First-principles data

r²SCAN+rVV10 with HSE06 band edges run on P63/mmc InSe(0001) on R-3m Bi2Se3(0001) finished: E_v(film) - E_v(substrate) = 0.11 eV